At the r2SCAN meta-GGA level, L12 Mn₃Ge shows a single-crystal elastic constant C11 of 150 GPa, a single-crystal elastic constant C12 of 50.8 GPa and a single-crystal elastic constant C44 of 83.2 GPa. At the r2SCAN+rVV10 level, monoclinic Sn₃GeS₄ (Pm) shows a single-crystal elastic constant C11 of 37.9 GPa, a single-crystal elastic constant C12 of 34.8 GPa, a single-crystal elastic constant C13 of 16.5 GPa, a single-crystal elastic constant C22 of 87.0 GPa, a single-crystal elastic constant C23 of 16.2 GPa and a single-crystal elastic constant C33 of 52.1 GPa. According to r2SCAN meta-GGA, YCo2Cu (R3m) has a single-crystal elastic constant C11 of 208 GPa, a single-crystal elastic constant C12 of 87.2 GPa, a single-crystal elastic constant C13 of 58.0 GPa, a single-crystal elastic constant C33 of 150 GPa, a single-crystal elastic constant C44 of 28.7 GPa and a single-crystal elastic constant C14 of 16.8 GPa. At the r2SCAN meta-GGA level, Hf4AuC2N (R-3m) shows a single-crystal elastic constant C11 of 404 GPa, a single-crystal elastic constant C12 of 106 GPa, a single-crystal elastic constant C13 of 124 GPa, a single-crystal elastic constant C33 of 365 GPa, a single-crystal elastic constant C44 of 121 GPa and a single-crystal elastic constant C14 of -21.8 GPa.